First-principles data

GaAlO3 [R-3], (0001) surface, 8.9 Å film by HSE06@PBE → electron affinity 2.67 eV
TeSe<sub>5</sub> [No. 5], (100)-oriented surface, 21.0 Å film by PBE0@PBE → electron affinity 4.60 eV
CrBr3 [R-3], sheet, 2 layers by HSE06 → electron affinity 4.51 eV
Bi<sub>2</sub>Se<sub>2</sub>Te, atomically thin sheet by HSE06 → electron affinity 4.81 eV
BiTeI [P3m1], sheet, 3 layers by LDA (remark: doubtful) → electron affinity 5.13 eV
HfSnS4 [Imma], (110) surface, 7.8 Å film by LDA → electron affinity 5.58 eV
rock-salt LiCl [Fm-3m], (110) surface, 14.6 Å film by PBE+D3(BJ) → electron affinity 1.60 eV
ordered In<sub>0.5</sub>Ga<sub>0.5</sub>N [No. 160], (11-20)-oriented surface, 10.2 Å film by HSE06@PBE → electron affinity 4.65 eV